MnCd3O4 (Pmmm, orthorhombic) by HSE -> total magnetic moment per atom 0.00 Bohr magnetons per atom
Ca2AgAu (Amm2, orthorhombic) by GGA-PBEsol -> room-temperature resistivity 13.4 micro-ohm cm
TiIr2Ga (I4/mmm, tetragonal) by HSE -> wavenumber of the lowest-lying optical phonon at the Brillouin zone centre (negative if imaginary) 123.1 cm^-1
K2TeSe3 (Cc, monoclinic) by GGA-PBEsol (remark: doubtful) -> conduction-band effective mass 0.90 m0
Li2YBiTe4 (P2/m, monoclinic) by PET-OMat-S (machine-learned potential) -> incompressibility 31 GPa
Li2TlAlSe4 (I-4, tetragonal), (001)-plane biaxial strain: -1% by PET-OMAD-S (machine-learned potential) -> V/N 24.6 Å3/atom
GaAl6As7 (I-4m2, tetragonal) by PET-OMat-S (machine-learned potential) (remark: without LO-TO splitting) -> ω_max(Γ) 384 cm^-1
ScInN2 (I41/amd), at 2.5 GPa by r²SCAN -> wavenumber of the lowest-lying optical phonon at the Brillouin zone centre (negative if imaginary) 148.0 cm^-1, orientation-averaged phonon thermal conductivity at room temperature 16.06 W m-1 K-1, phonon thermal conductivity perpendicular to the c-axis at room temperature 16.47 W m-1 K-1, lattice contribution to the c-axis thermal conductivity at room temperature 15.25 W m-1 K-1, isotropic average of the lattice thermal conductivity tensor at room temperature in the absence of isotopic disorder 16.08 W m-1 K-1
Rb2CaCl2I2 (I4/mmm, tetragonal), at 4.5 gigapascals by HSE -> calculated lowest direct bandgap 5.447 eV
MgIn2SiO6 (R-3, rhombohedral) by r2SCAN+D3(BJ) -> calculated lowest direct bandgap 2.906 eV
Ag2InGaSe2Te2 (C2) by r²SCAN (remark: without LO-TO splitting) -> ω_max(Γ) 223 cm^-1
Cs3AuCl2 (I4/mmm, tetragonal) by GGA-PBEsol -> elastic modulus C13 4.00 GPa, elastic modulus C33 30.81 GPa, elastic modulus C44 3.32 GPa, ν_VRH 0.301, longitudinal sound velocity vl (polycrystalline) 2.180 km s⁻¹, transverse sound velocity vt of the polycrystalline aggregate 1.163 km s⁻¹
CsAgSnCl6 (P312) by HSE -> calculated energy gap 3.33 eV
Zr4N3O (Cmmm) by MACE-MPA-0 (machine-learned potential) -> E_form -1.93 eV atom⁻¹
Ti3MnFe2 (P4/mmm, tetragonal), at 4 gigapascals by GGA-PBEsol -> wavenumber of the lowest-lying optical phonon at the Brillouin zone centre (negative if imaginary) 116.2 cm^-1
LiMg3Zn6Al2 (R3m, rhombohedral) by r²SCAN -> D(E) averaged from about 0.4 eV below to about 0.4 eV above EF 0.267 states/eV per atom, highest zone-center phonon frequency of the computed cell 369.4 cm^-1, mixing energy relative to Mg2Zn3Al and Li2Zn3Al in the R-3m structure -9.694 meV atom⁻¹
RuPtP (F-43m) by SOGGA -> incompressibility 274 GPa
Zn8SeTe7 (P-42m, tetragonal) by r²SCAN (remark: without LO-TO splitting) -> ω_max(Γ) 206 cm^-1
Pb4ZnS4Te (Imm2, orthorhombic) by HSE -> calculated lowest direct bandgap 1.039 eV, hole effective mass mh* harmonically averaged over directions 0.640 m0
karrooite (MgTi2O5) by rSCAN (remark: doubtful: it includes the strain energy of another functional's geometry) -> E_form -3.34 eV atom⁻¹; vs observed: formation enthalpy = -2509.3 kJ/mol (298 K, solution calorimetry)
KLuSe2 (P-3m1, trigonal) by mBEEF -> calculated energy gap 2.64 eV
FePd2Cu (P4/mmm, tetragonal) by DFT-LDA -> D(E) averaged from about 0.2 eV below to about 0.2 eV above EF 0.728 states/eV per atom, ⟨vF⟩ 4.142 10⁵ m/s, spin polarisation near the Fermi level -54.65 %, maximum local spin moment 2.897 μB
ScFe2In (Fm-3m, cubic) by HSE03 -> calculated energy gap 0.00 eV
In2AlP3 (P-3m1, trigonal) by DFT-LDA -> D(E) averaged from about 0.2 eV below to about 0.2 eV above EF 0.498 states/eV per atom
low cristobalite (SiO2), (110)-plane biaxial strain: +2% by HSE -> perpendicular strain ε⊥ along the (110) normal 0.232 %
FeAl (Imma, orthorhombic), at 4 gigapascals by AM05 -> total magnetic moment per atom 0.73 Bohr magnetons per atom
NbV2S3 (R32, rhombohedral) by PBEsol+DMFT -> maximum long-time d-shell magnetic moment in the paramagnetic phase 0.472 μB, maximum equal-time d-shell moment 1.961 μB, quasiparticle mass renormalization 1.403
AlN (Fm-3m, cubic), (001)-plane biaxial strain: -2.4% by GGA-PBEsol -> static dielectric constant 18.4; vs observed: unstrained AlN (2H, P63mc): static permittivity = 8.5
Ca2Ga2O5 (Ima2, orthorhombic) by MACE-MPA-0+D3(BJ) (machine-learned potential) -> E_form -2.64 eV atom⁻¹
Sn2As2Te5 (Cm) by PET-OMat-S (machine-learned potential) (remark: without LO-TO splitting) -> ω_max(Γ) 172 cm^-1
Ca4N2ClI (R-3m, rhombohedral), (11-20)-plane biaxial strain: -2.4% by GGA-PBEsol -> calculated energy gap 1.94 eV
BaSrZr2O6 (P-6m2, hexagonal) by GGA-PBEsol -> conduction-band effective mass 0.61 m0